Crystal & Symmetry & System & Functional & Formation enthalpy [eV per atom] \\
\hline
La$_{2}$VTe$_{4}$ & P2$_{1}$/c & - & r²SCAN+rVV10 & -1.4 \\
B$_{2}$SO$_{6}$ & C2 & - & HSE06 & -1.8 \\
NbMo$_{2}$GaB$_{4}$ & Pmmm & - & r²SCAN & -0.5 \\
Ta$_{7}$Bi & P4/nmm & NM calculation & r²SCAN & 0.0 \\
ScO2 & P42/nmc & - & r²SCAN & -2.9 \\
Cr$_{2}$W$_{2}$O$_{9}$ & C2/c & - & r²SCAN & -2.3 \\
TiRuOsO$_{6}$ & P4$_{2}$nm & - & r²SCAN+U & -1.9 \\
Ba$_{3}$Zn$_{3}$Sc$_{2}$S$_{9}$ & C2/c & NM calculation & r²SCAN & -1.8 \\